First-principles data

Crystal, Symmetry, System, Method, Remark, Result
A-type gadolinium(III) oxide, -, "fluorine at the oxygen position (F_{O}) (6-fold site), substitution level 1/18", HSE, doubtful, net spin moment of the cell 84.02 μB; largest spin moment on one atom 6.849 μB
Fe3Co2PtNi6, P3m1, "silver at the nickel position (Ag_{Ni}) (site 2 of 6), doped with 16.7% silver", MN15-L, -, density of states within about 0.4 eV of the Fermi level 1.009 states/eV per atom; spin polarisation near the Fermi level -74.69 %; net spin moment of the cell 16.95 μB; largest spin moment on one atom 3.147 μB
ZrVSe4, P2/m, "As substituting for Se (next to 1 V and 2 Zr), 6.25% As", PBEsol+DMFT, -, largest lasting moment of a d shell in the paramagnet 1.191 μB; largest instantaneous moment of a d shell 2.082 μB
ordered ZrTa0.5Nb0.5Te4, P-3m1, "neutral vacant tellurium site (Va_{Te}) (site 3 of 4), 36-atom simulation cell, with respect to the elemental phases", PET-OMAD-S (machine-learned potential), doubtful: it includes the strain energy of another functional's geometry, formation energy 2.30 eV